bare (111) face of copper, reaction Mo(cht)(CO)3 → C10H7MoO3* + H* (by C-H scission; Mo(cht)(CO)3 = tricarbonyl(cycloheptatriene)molybdenum), A = 0.88 nm², P = 10 Pa by transition-state theory on r2SCAN+rVV10 (remark: this method missed its lab check on sticking probabilities; crowded by its periodic images) → log10 of the reverse rate constant in s⁻¹ (250 °C) 6.4, log10 of the reaction probability per collision (250 °C) 0.0
non-crystalline In-Ga oxide of metal composition In:Ga = 1:5, O atom (bonded to 3 Ga; 1.87 Å from the defect) at an O vacancy holding one H (charge -1; as H on metal; the missing O was bonded to 3 Ga; nearest metals Ga at 1.6 Å, In at 1.8 Å, Ga at 2.1 Å, Ga at 3.1 Å and Ga at 3.4 Å) by r2SCAN meta-GGA (remark: such values missed their lab check; a learned potential made the glass; metals trap two of the electrons, and in HSE06 such forms are almost never as stable as charge +1) → quadrupole coupling C_Q of ¹⁷O 5.60 MHz, field-gradient asymmetry η 0.79
trisilylamine adsorbed on hydroxylated wurtzite ZnO(10-10), with 3.0 terminal OH, 3.0 bridging OH and 3.0 H2O per nm², coverage 0.75 per nm², reacted: split into Si3NOH9 (with OH from the surface, unbound) and H (on Zn), 1 Si-H bond opened by ωB97M-V//r2SCAN+rVV10 (remark: not checked against measurements; other products may be lower) → reactive adsorption energy from the gas (negative if exothermic) -1.05 eV
a free-standing (011) film of 3 cation layers cut from antipolar orthorhombic (Pbca) HfO2, indexed on a 10.0 × 5.2 × 5.0 Å cell, bare by HSE06 on r2SCAN+rVV10 geometries (remark: not checked against measurements; the film left that phase as it relaxed, and what it became depends on the search; the k-mesh can miss a band edge) → ionisation energy (mean of both faces) 7.90 eV, electron affinity (mean of both faces) 2.50 eV, calculated band gap (counting any surface states) 5.39 eV
PH₂/NiAl(110) with mixed Al/Ni termination by r2SCAN+rVV10//rev-vdW-DF2 (remark: the same calculation in rev-vdW-DF2 missed its lab check) → formation energy (against PH3(g) and H2(g)) -1.20 eV
one Cu atom on free-standing pristine graphene, at 6% biaxial tension, where it lands by r2SCAN+rVV10 (remark: the spin state depends on the k-mesh) → Hirshfeld moment of Cu 0.66 μB, net spin moment 0.99 μB
non-crystalline In-Ga oxide of metal composition In:Ga = 3:1, In atom (bonded to 5 O; 2.70 Å from the defect) at interstitial H (charge -1; as a hydroxyl; nearest metals In at 2.7 Å, In at 2.7 Å, In at 2.7 Å, In at 2.8 Å and In at 2.9 Å) by LAK on r2SCAN geometries (remark: such values missed their lab check, which had only other elements; a learned potential made the glass; it may ionize in a larger cell; metals trap two of the electrons, and in HSE06 such forms are almost never as stable as charge +1) → quadrupole coupling C_Q of ¹¹⁵In -330 MHz
cubic BP, P-site F, neutral, F relaxed off-center, defect concentration 1 × 10²⁰ cm⁻³ by r2SCAN + T-matrix and Boltzmann transport (remark: this method missed its lab check) → reduction of the lattice thermal conductivity at 300 K 70 %, added thermal resistivity at 300 K 5.1 m K/kW